With ωB97X-D3(BJ), we obtain for gaseous Pt(CH2CHCH2)2(SiH3)2 a permanent electric dipole moment (μ) of 4.02 D. Calculations on gaseous Al(SiH3)Cl (name: chloro(silyl)aluminium) with ωB97M-V without VV10//ωB97X-D3(BJ) yield a magnitude of the dipole moment of 1.68 D.